First-principles data

According to LAK, orthorhombic Hf3SeS2 [Cmcm, #63] (remark: doubtful: it includes the strain energy of another functional's geometry) has an excess enthalpy over a mechanical mixture of P63/mmc HfSe and P63/mmc HfS of 18.96 meV per atom.